Calculated properties

the surface reaction Ru(CO)4_ads → Ru(CO)3_ads + CO_ads on Ru(0001) with an O precoverage of 7.9 × 10¹⁴ atoms/cm² (in-plane cell area 1.02 nm²) was studied in r²SCAN+rVV10//rev-vdW-DF2 (remark: this method puts whole depositions too far uphill), where its ΔEr (each adsorbed species calculated separately) equals -0.12 eV.
Within optB88-vdW//rev-vdW-DF2, the elementary step SiClF2* → SiClF* + F* at the Co/Si-terminated (100) surface of CoSi (remark: not checked against measurements) is found to have a ΔEr (each adsorbed species calculated separately) of 0.68 eV.